We ran harmonic transition-state theory on rev-vdW-DF2 on the reaction CH2CHO* → CH2CO* + H* on Mo(110) (remark: this method missed its lab check on barriers) and found that its lg(k_fwd/s⁻¹) at 200 °C is 8.3, its lg(k_fwd/s⁻¹) at 300 °C is 9.1, its lg(k_fwd/s⁻¹) at 400 °C is 9.8 and its common logarithm of the rate constant of the back reaction in s⁻¹ per site, at 300 °C and unit coverages is 5.7.
We ran harmonic transition-state theory on r2SCAN+rVV10//rev-vdW-DF2 on the reaction CH3I* → CH3* + I* on Ru(0001) (remark: the same calculation in rev-vdW-DF2 missed its lab check on barriers) and found that its lg(k_fwd/s⁻¹) at 200 °C is 9.4, its lg(k_fwd/s⁻¹) at 300 °C is 9.9, its lg(k_fwd/s⁻¹) at 400 °C is 10.2, its common logarithm of the rate constant of the back reaction in s⁻¹ per site, at 300 °C and unit coverages is -8.6 and its log10 of the reaction probability per gas-surface collision at 300 °C is 0.0.
When *RhCl(CO)2 + *Al → *Rh(CO)2 + *AlCl on Rh(111) is calculated with harmonic transition-state theory on RPBE//rev-vdW-DF2 (remark: the saddle is only one stage's, and another may be higher; DFT didn't follow the whole path), the log10 of the forward reaction rate per site in s⁻¹ at unit coverages and 200 °C is 11.1, the log10 of the forward reaction rate per site in s⁻¹ at unit coverages and 300 °C is 11.4, the log10 of the forward reaction rate per site in s⁻¹ at unit coverages and 400 °C is 11.6 and the common logarithm of the rate constant of the back reaction in s⁻¹ per site, at 300 °C and unit coverages is 1.5.